DFT results

manganese palladium nickel antimonide (Mn₂PdNiSb₂) (space group R3m, No. 160) was studied in MACE-MPA-0 (machine-learned potential), where its C44 equals 35.76 GPa, its Poisson's ratio ν_H in the Hill approximation equals 0.333, its v_L (polycrystal) equals 4.359 km s⁻¹, its aggregate shear-wave velocity V_S equals 2.180 km s⁻¹ and its elastic-constant Debye temperature T_D equals 274.1 K.
CrRu₈ intermetallic (space group I4/mmm, No. 139) was studied in GFN1-xTB (tight binding), where its C44 equals 204.9 GPa, its Poisson's ratio ν_H in the Hill approximation equals 0.216, its v_L (polycrystal) equals 6.056 km s⁻¹, its aggregate shear-wave velocity V_S equals 3.647 km s⁻¹ and its elastic-constant Debye temperature T_D equals 501.4 K.
LiTiPt₆ intermetallic (space group P4/mmm, No. 123) was studied in PET-OMat-S (machine-learned potential), where its C44 equals 119.3 GPa, its Poisson's ratio ν_H in the Hill approximation equals 0.293, its v_L (polycrystal) equals 4.389 km s⁻¹, its aggregate shear-wave velocity V_S equals 2.375 km s⁻¹ and its elastic-constant Debye temperature T_D equals 320.6 K.
scandium bismuth sulfide (Sc₄BiS₃) (space group I4/mmm, No. 139) was studied in MACE-MPA-0 (machine-learned potential), where its C44 equals 29.38 GPa, its Poisson's ratio ν_H in the Hill approximation equals 0.268, its v_L (polycrystal) equals 5.239 km s⁻¹, its aggregate shear-wave velocity V_S equals 2.951 km s⁻¹ and its elastic-constant Debye temperature T_D equals 358.1 K.
WTa₆ intermetallic (space group I4/mmm, No. 139) was studied in EAM (force field), where its C44 equals 92.62 GPa, its Poisson's ratio ν_H in the Hill approximation equals 0.335, its v_L (polycrystal) equals 4.221 km s⁻¹, its aggregate shear-wave velocity V_S equals 2.100 km s⁻¹ and its elastic-constant Debye temperature T_D equals 269.6 K.
Within PET-OMat-S (machine-learned potential), Nb3Mn5Co3Zn (space group P3m1) is found to have a C44 of 67.43 GPa, a Poisson's ratio ν_H in the Hill approximation of 0.313, a v_L (polycrystal) of 5.782 km s⁻¹, an aggregate shear-wave velocity V_S of 3.018 km s⁻¹ and an elastic-constant Debye temperature T_D of 429.9 K.
CeNF (space group R-3m, No. 166) (lattice fixed to that of ThNF) was studied in SevenNet-0 (machine-learned potential), where its C44 equals 44.23 GPa, its Poisson's ratio ν_H in the Hill approximation equals 0.192, its v_L (polycrystal) equals 3.689 km s⁻¹, its aggregate shear-wave velocity V_S equals 2.277 km s⁻¹ and its elastic-constant Debye temperature T_D equals 297.9 K.
FeCo3Pt3 (space group R3m) was studied in MACE-MPA-0 (machine-learned potential), where its C44 equals 77.91 GPa, its Poisson's ratio ν_H in the Hill approximation equals 0.318, its v_L (polycrystal) equals 4.813 km s⁻¹, its aggregate shear-wave velocity V_S equals 2.486 km s⁻¹ and its elastic-constant Debye temperature T_D equals 347.9 K.
Within MACE-MPA-0 (machine-learned potential), potassium magnesium bismuth iodide (KMgBiI₆) (space group P312, No. 149) is found to have a C44 of 2.79 GPa, a Poisson's ratio ν_H in the Hill approximation of 0.310, a v_L (polycrystal) of 1.842 km s⁻¹, an aggregate shear-wave velocity V_S of 0.967 km s⁻¹ and an elastic-constant Debye temperature T_D of 89.30 K.
Nb₃Si₅C₈ (space group P3m1, No. 156) was studied in PET-OMAD-S (machine-learned potential), where its C44 equals 29.31 GPa, its Poisson's ratio ν_H in the Hill approximation equals 0.344, its v_L (polycrystal) equals 7.974 km s⁻¹, its aggregate shear-wave velocity V_S equals 3.892 km s⁻¹ and its elastic-constant Debye temperature T_D equals 572.7 K.
Within MACE-MPA-0 (machine-learned potential), titanium cobalt silicide (Ti₂Co₃Si) (space group P6₃/mmc, No. 194) is found to have a C44 of 45.04 GPa, a Poisson's ratio ν_H in the Hill approximation of 0.331, a v_L (polycrystal) of 6.698 km s⁻¹, an aggregate shear-wave velocity V_S of 3.363 km s⁻¹ and an elastic-constant Debye temperature T_D of 486.9 K.
Within DFT-PBEsol, thallium nickel indium fluoride (TlNiInF₆) (space group P312, No. 149) (lattice fixed to that of TlNiGaF₆) is found to have a C44 of 16.85 GPa, a maximum local spin moment of 1.673 Bohr magnetons, a Poisson's ratio ν_H in the Hill approximation of 0.400, a v_L (polycrystal) of 3.467 km s⁻¹, an aggregate shear-wave velocity V_S of 1.417 km s⁻¹ and an elastic-constant Debye temperature T_D of 190.0 K.
MnFe₂Pt₂Pd intermetallic (space group P4/mmm, No. 123) was studied in PET-OMat-S (machine-learned potential), where its C44 equals 89.65 GPa, its Poisson's ratio ν_H in the Hill approximation equals 0.312, its v_L (polycrystal) equals 4.458 km s⁻¹, its aggregate shear-wave velocity V_S equals 2.328 km s⁻¹ and its elastic-constant Debye temperature T_D equals 319.8 K.
Pt5NiAg4 (space group P4/mmm) was studied in MACE-MPA-0 (machine-learned potential), where its C44 equals 57.20 GPa, its Poisson's ratio ν_H in the Hill approximation equals 0.348, its v_L (polycrystal) equals 3.749 km s⁻¹, its aggregate shear-wave velocity V_S equals 1.809 km s⁻¹ and its elastic-constant Debye temperature T_D equals 240.7 K.
Within MACE-MPA-0 (machine-learned potential), manganese tungsten boride (MnWB) (space group P4/mbm, No. 127) is found to have a C44 of 134.4 GPa, a Poisson's ratio ν_H in the Hill approximation of 0.265, a v_L (polycrystal) of 5.482 km s⁻¹, an aggregate shear-wave velocity V_S of 3.098 km s⁻¹ and an elastic-constant Debye temperature T_D of 466.6 K.
Within DFT-PBEsol, Co₇Al intermetallic (space group Fm-3m, No. 225) is found to have a C44 of 139.9 GPa, a maximum local spin moment of 1.498 Bohr magnetons and a Poisson's ratio ν_H in the Hill approximation of 0.321.